Computed values

Within r2SCAN meta-GGA, Ni2PtCu2Al5 (P4/mmm) is found to have a B0 of 163 GPa.
Within a fit to the RPA's screening (on r2SCAN's bands), B10O9N4 (P-62m) is found to have an inverse screening length of 1.30 Å⁻¹.
Within r2SCAN+U, NiAlO(AsO4) (P-1) is found to have a maximum magnetic moment on an individual atom of 1.71 μ_B, a magnetization of 0.00 T and a magnetic energy difference ΔE = E_other − EFM (lowest-energy other order) of -4 meV per magnetic atom.
Zr7TiNi8BAs7 (Cm) was studied in r2SCAN, from the elastic constants, where its longitudinal sound velocity vl (polycrystalline average) equals 5.91 km s⁻¹, its polycrystalline transverse sound velocity equals 3.17 km s⁻¹ and its Debye temperature (TD) derived from the elastic tensor equals 429 K.
Within r2SCAN meta-GGA, CaY6ThC10 (Pm) is found to have a formation energy of -0.41 eV atom⁻¹.
Within r2SCAN+rVV10, scandium tellurate (P321) is found to have a splitting between the lowest and next conduction bands at the conduction band minimum of 0.37 eV, a minimum splitting between the top two valence bands near the VBM of 0.00 eV, an effective hole mass mh* along the direction of smallest mass of 9.85 m₀, a mh* along the heaviest direction of 11.75 m₀, a splitting between the spin-up and spin-down valence band maxima of 0.00 eV and a VB1–VB2 splitting at the VBM of 0.14 eV.
Within r2SCAN meta-GGA, CaO3 (Aea2) is found to have a mean atomic volume of 12.1 Å³ per atom.
Within r2SCAN meta-GGA, Y12ScMg45 (R-3m) is found to have a shear modulus of 24 GPa and an elastic modulus of 61 GPa.